Computed values

1. orthorhombic CaCuSTe2Y (Cmcm): DFT (r2SCAN) average volume of calcium atoms by Bader partitioning 14.9 Å^3, average volume of yttrium atoms by Bader partitioning 15.2 Å^3, average volume of copper atoms by Bader partitioning 14.9 Å^3, average volume of tellurium atoms by Bader partitioning 39.6 Å^3, average volume of sulfur atoms by Bader partitioning 27.2 Å^3
2. tetragonal Ga3Ir2Rh (P4/mmm): DFT (r2SCAN) average interband contribution to Im(ε) in the 800–2500 nm range 22
3. tetragonal MoPdZr2 (P4/mmm): DFT (r2SCAN) distance between the nearest zirconium and molybdenum atoms 2.88 Å, distance between the nearest zirconium and palladium atoms 2.88 Å
4. orthorhombic CuPd2Te2 (Ibam): DFT (r2SCAN) ratio of absorption cross-section to particle volume for a small sphere suspended in water at wavelengths of 400 to 700 nm 23 μm²/μm³, ratio of absorption cross-section to particle volume for a small sphere suspended in water at wavelengths of 700 to 1350 nm 5.4 μm²/μm³
5. Cs3CeAc2O6 (C2/m): r²SCAN+U shifted to the HSE06 gap refractive index extrapolated to infinite wavelength 1.89, clamped-ion dielectric permittivity ε(∞) 3.57, index of refraction n for 589 nm light 1.92, zero-frequency electronic birefringence Δn(0) 0.034, birefringence Δn at 589 nm 0.064, photon energy at which the direct absorption coefficient reaches 1 μm⁻¹ 2.79 eV
6. rhombohedral C30H25BBr3N6Tl (R3): r²SCAN+rVV10 average volume of thallium atoms by Bader partitioning 33.8 Å^3, average volume of boron atoms by Bader partitioning 1.8 Å^3, average volume of carbon atoms by Bader partitioning 10.7 Å^3, average volume of nitrogen atoms by Bader partitioning 12.3 Å^3, average volume of hydrogen atoms by Bader partitioning 6.8 Å^3, average volume of bromine atoms by Bader partitioning 35.9 Å^3
7. ScMg2HfPd4 (R-3m): DFT (r2SCAN) average interband contribution to Im(ε) in the 800–2500 nm range 20
8. orthorhombic gallium trifluoride (Pnma): DFT (r2SCAN) hole eff. mass (b direction) 9.2 m₀, hole effective mass along the a axis 9.4 m₀, effective mass of holes in the c direction 13 m₀
9. CoSbP (Pbca): DFT (r2SCAN) effective electron mass in the a direction 0.71 m₀, effective mass of electrons along the crystallographic b axis 0.82 m₀, electron effective mass me* along the c direction 3.6 m₀
10. monoclinic CuO6Si2Zn (C2/c): r²SCAN shifted to the HSE06 gap photon energy at which the direct absorption coefficient reaches 1 μm⁻¹ 4.04 eV, calculated absorption edge offset above Eg 0.10 eV, photon energy at which the direct absorption coefficient reaches 10 μm⁻¹ 5.26 eV, α_direct at λ = 589 nm 0.00 per μm, ideal solar cell efficiency for a 0.5 μm thick absorber with direct absorption only 0.0 %
11. triclinic C10H19NO6 (P1): hybrid DFT (HSE06) calculated minimum direct band gap 6.79 eV, calculated band gap including spin-orbit coupling 6.71 eV
12. orthorhombic Br3EuFr (Cmcm): hybrid DFT (HSE06) calculated VBM–CBM gap 3.1 eV
13. CoSeO4·H2O (C2/c): r²SCAN+U elastic shear modulus 23.6 GPa, Young's modulus E 61.9 GPa, Poisson coefficient 0.31, calculated density 3.80 g/cm3, hydrostatic bulk modulus 50.6 GPa, universal anisotropy 1.6
14. tetragonal Al4Ca2SnZn3 (P-4m2): DFT (r2SCAN) electric field gradient (EFG) Vzz at calcium nuclei 1.37 ×10²¹ V/m², (Vxx − Vyy)/Vzz at the Ca site 0.36, unsigned quadrupole coupling constant (QCC) of Ca 1.36 MHz, highest ν_NQR(Ca) 0.287 MHz, electric field gradient (EFG) Vzz at tin nuclei -7.86 ×10²¹ V/m², (Vxx − Vyy)/Vzz at the Sn site 0.00
15. monoclinic lithium tetraiodoindate (P2_1/c): r²SCAN+rVV10 average Li Bader charge 0.91 e, average In Bader charge 1.15 e, average I Bader charge -0.51 e
16. CdZnS2 (Pmn21): DFT (r2SCAN) distance between the nearest zinc and sulfur atoms 2.33 Å, distance between the nearest cadmium and sulfur atoms 2.52 Å